We ran PET-OMAD-S (machine-learned potential) on AgW2O6 (space group Fm-3m) and found that its aggregate compressional wave velocity V<sub>P</sub> is 6.710 km s⁻¹, its isotropic aggregate V<sub>S</sub> is 3.542 km s⁻¹ and its θ<sub>D</sub> from the mean sound velocity is 505.5 K.
When rock-salt CrN (space group Fm-3m) is calculated with LDA (remark: not the ground state; doubtful), the aggregate compressional wave velocity V<sub>P</sub> is 8.416 km s⁻¹, the isotropic aggregate V<sub>S</sub> is 4.140 km s⁻¹ and the θ<sub>D</sub> from the mean sound velocity is 690.9 K.
We ran MACE-MPA-0 (machine-learned potential) on Ta3TiC4 (space group Pm-3m) and found that its aggregate compressional wave velocity V<sub>P</sub> is 7.295 km s⁻¹, its isotropic aggregate V<sub>S</sub> is 4.286 km s⁻¹ and its θ<sub>D</sub> from the mean sound velocity is 637.6 K.
We ran PET-MAD-S 1.6 (machine-learned potential) on cubic S<sub>2</sub>Ti and found that its aggregate compressional wave velocity V<sub>P</sub> is 5.519 km s⁻¹, its isotropic aggregate V<sub>S</sub> is 3.241 km s⁻¹ and its θ<sub>D</sub> from the mean sound velocity is 396.7 K. When S2Ti (P-3m1) is measured, the Debye temperature is 234 K (powder, calorimetric, from T^3 term, counting one atom per formula unit, low-temperature heat capacity).